Simulation summary

LDA run on CuAgSb in F-43m, -4.5% biaxial strain parallel to (001) finished: density of states within about 0.2 eV of the Fermi energy = 0.350 states/eV per atom, mean Fermi velocity ⟨v_F⟩ = 9.230 10⁵ m/s
HSE06 run on orthorhombic InYO3, -1.5% biaxial strain parallel to (001) finished: d_max from In to its first coordination shell = 2.193 Å, ε_zz (z normal to the (001) plane) = 1.375 %
MACE-MPA-0 (machine-learned potential) run on ordered GaP0.8Sb0.2 in Cm, keeping the Ga5As4Sb lattice finished: lowest Γ-point phonon frequency excluding acoustic modes (imaginary reported as negative) = 65.91 cm^-1
mBEEF run on InGeSbS in P3m1 finished: electron effective mass m* = 0.16 mₑ
MS0 run on InB4P4Sb in I-4 finished: enthalpy of formation = -0.1 eV/atom
r²SCANh run on BeHg3S4 in I-42m finished: calculated band gap E_g = 1.4 eV
N12 run on CaRbH2F in P4/mmm finished: electron effective mass m* = 0.50 mₑ
r²SCAN+D3(BJ)-ATM run on NbAlCa2O6 in Fm-3m finished: volume per atom = 11 Å³/atom
HSE06 run on ordered In0.4Sc0.6N in C2/m finished: enthalpy of formation = -1.1 eV/atom
r2SCAN run on Co2CuAgO4 in P-6m2, keeping the AgCuFe2O4 lattice (remark: doubtful: it relaxed to a cell whose proportions differ from the given one's by over 8%) finished: calculated minimum direct band gap = 1.326 eV
PBEsol run on Al4Ag2MoNb in P-4m2 (remark: without LO-TO splitting) finished: maximum zone-center phonon frequency (no LO-TO splitting) = 380 cm^-1
PBEsol run on TaNb6Pd in Pm-3 finished: volume per atom = 17 Å³/atom